Formula	Symmetry	Case	Functional	Result
HfPtNi4 intermetallic	F-43m, #216	+2.25% shear deformation between [001] and [110]	r²SCAN	mean nearest-neighbour (NN) spacing 2.476 Å; shortest Hf–neighbor distance in the first coordination shell 2.754 Å; longest center-to-vertex distance in the Hf coordination polyhedron 2.928 Å
FeGe2F6	P-1, #2	-1% (001) biaxial strain	r2SCAN+rVV10	longest center-to-vertex distance in the Fe coordination polyhedron 2.083 Å
anatase TiO2	I41/amd	+2% biaxial strain in the (001) plane, other dimensions held	GGA-PBEsol	E(ε) − E(0) 12.88 meV/atom; mean biaxial stress (tension positive) 9.060 GPa
C4H5BrN2O	P-1, #2	-	TASK	directionally averaged hole effective mass (harmonic mean) 3.429 m_0
Sn2GePb5	Amm2	-	GGA-PBEsol	mean density of states in a window of roughly ±0.2 eV centred on EF 0.222 states/eV per atom
Cd3SnS3Se	P4/mmm, #123	in the Cd3ZnS3Se lattice	r²SCAN	mean density of states in a window of roughly ±0.2 eV centred on EF 0.137 states/eV per atom
zinc vanadium manganese oxide Zn2V3MnO8	R-3m, #166	-0.75% (0001) biaxial strain	PBEsol+DMFT	maximum dynamically screened moment of a d shell in the paramagnetic state 4.560 μB; largest instantaneous d-electron local moment 4.613 μB
Sr2CN2Cl2	P-3m1, #164	-	r²SCAN	E_form -1.75 eV per atom
Hf2Ti2Hg2AlGa	Pmm2, #25	-	MS-B86bl	mean density of states in a window of roughly ±0.4 eV centred on EF 0.812 states/eV per atom
strontium hafnium tin oxide Sr3HfSnO7	I4mm, #107	in the Ca3HfSnO7 lattice	GW (G₀W₀@r2SCAN)	computed min. direct gap 6.033 eV
sodium silver thallium fluoride Na2AgTlF6	R3, #146	under an applied pressure of 2.5 GPa	GGA-PBEsol	computed min. direct gap 0.745 eV
Pb2SeTe	Imma, #74	-	r²SCAN	atomic volume 32.2 Å³/atom